Simulation summary

## trigonal MoN2Ti (P-3m1, #164), point defect B(i)⁰, calculated in a cell of 36 atoms
PBEsol results
density of states within about 0.4 eV of the Fermi level: 0.301 states/eV per atom

## trigonal Ge3Sn (P3m1, #156), point defect H(i)⁰, calculated in a cell of 36 atoms
PBEsol results
density of states within about 0.4 eV of the Fermi level: 0.165 states/eV per atom

## trigonal Bi5SbSe4Te5 (P3m1, #156)
MACE-MPA-0+D3(BJ) (machine-learned potential) results
shear modulus (Hill average): 17.02 GPa
Young's modulus (Hill average): 44.25 GPa
elastic constant C11: 68.94 GPa
elastic constant C12: 25.07 GPa
elastic constant C13: 27.03 GPa
elastic constant C33: 43.60 GPa

## tetragonal Br2Na4O (I4/mmm, #139), (001) surface plane, 14.5 Å thick film
SevenNet-l3i5 (machine-learned potential) results
surface energy: 0.13 J/m²

## tetragonal IrLaSi3 (I4mm, #107), point defect v(La)⁰, calculated in a cell of 25 atoms
r2SCAN results
density of states within about 0.4 eV of the Fermi level: 0.315 states/eV per atom

## triclinic AuCd3P6 (P-1, #2)
PBEsol results
density: 5.929 g/cm³
mean distance to the nearest neighbour: 2.347 Å
lattice constant a: 5.005 Å
lattice constant b: 5.695 Å
lattice constant c: 8.003 Å
mean distance from Au to its 2 nearest neighbours: 2.365 Å

## trigonal CNZr2 (P-3m1, #164), (10-10) surface plane, 11.2 Å thick film
PET-MAD-S 1.6 (machine-learned potential) results
surface energy: 2.56 J/m²

## TiNiSi2 (Pmmn), (001) surface, 4.8 Å film
PW91 results
density of states within about 0.2 eV of the Fermi level: 0.575 states/eV per atom

## Ge4Te3Se (R3m)
SCAN results
remark: doubtful: it includes the strain energy of another functional's geometry
formation energy: -0.07 eV per atom

## CuPt-ordered As2GaIn (R3m, #160), (11-20) surface plane, 4.2 Å thick film
PET-OMat-S (machine-learned potential) results
surface energy: 0.38 J/m²

## cubic Mg2Pb (magnesium plumbide) (Fm-3m, #225), point defect Cu(Mg), substituted fraction x = 1/16
PBE results
density of states within about 0.4 eV of the Fermi level: 0.183 states/eV per atom

## chalcopyrite MgSnAs2 (I-42d)
PBE results
volume: 28.6 Å³ per atom